Ti2NbAl3 (Cmmm) was studied in r²SCAN, where its density equals 4.60 g/cm³, its energy above competing phases equals 2 meV/atom, its cohesive energy equals 4.86 eV/atom and its states at Fermi level equals 0.60 per eV per atom.
Within r²SCAN, Ti2BN (Cmcm) is found to have a density of 4.96 g/cm³, an energy above competing phases of 19 meV/atom, a cohesive energy of 6.53 eV/atom and a states at Fermi level of 0.34 per eV per atom.
HoPdSb (F-43m) was studied in r2SCANh, where its density equals 9.41 g/cm³ and its energy above competing phases equals -178 meV/atom.
Dy15H4O15F11 (Cm) was studied in r²SCAN, where its density equals 8.26 g/cm³ and its energy above competing phases equals 18 meV/atom.
LiBa4NiW2O12 (C2/m) was studied in r2SCAN+U, where its density equals 7.36 g/cm³ and its energy above competing phases equals 26 meV/atom.
Zn9In(CN2)10 (P1) (spin-restricted) was studied in r²SCAN, where its density equals 3.42 g/cm³.
Within r²SCAN, ZrTa2O7 (C2/c) is found to have a density of 7.63 g/cm³, an energy above competing phases of 19 meV/atom and a cohesive energy of 7.42 eV/atom.
Sc2MnCo3 (R-3m) was studied in r²SCAN, where its density equals 6.18 g/cm³, its energy above competing phases equals 7 meV/atom, its cohesive energy equals 4.52 eV/atom and its states at Fermi level equals 0.68 per eV per atom.
Pt8CuAg13Au2 (Cm) was studied in r²SCAN, where its density equals 14.51 g/cm³, its energy above competing phases equals 80 meV/atom, its cohesive energy equals 3.90 eV/atom and its states at Fermi level equals 0.30 per eV per atom.
Within r²SCAN, CsTi4AsO2Te2 (P4/mmm) is found to have a density of 5.48 g/cm³, an energy above competing phases of 46 meV/atom, a cohesive energy of 4.99 eV/atom and a states at Fermi level of 0.47 per eV per atom.
LiSn2Te3 (P4/mmm) was studied in r²SCAN, where its density equals 5.87 g/cm³, its energy above competing phases equals 51 meV/atom, its cohesive energy equals 2.91 eV/atom and its states at Fermi level equals 0.52 per eV per atom.
Within r2SCAN+rVV10, LiInHfZrS6 (C2/c) is found to have a density of 4.39 g/cm³, an energy above competing phases of 26 meV/atom and a cohesive energy of 5.05 eV/atom.